Q: What does DFT-PBEsol give for As at the S position in Cd2 S1 Se1 [R3m, rhombohedral] (under -3% of biaxial strain in the (0001) plane ({111} on the underlying cubic axes), 25% As)?
A: The a is 4.086 Å, the length of lattice vector c is 21.48 Å, the mean dopant–neighbour distance over the 4 closest atoms is 2.545 Å and the ΔV/V (per-atom volumes) is 1.084 %.

Task: estimate the optB88-vdW result for the (11-20) surface of Ag1 In1 Te2 [R-3m, rhombohedral] (6.3 Å film) (remark: doubtful: it includes the strain energy of another functional's geometry).
Answer: E_surf 0.52 J m⁻²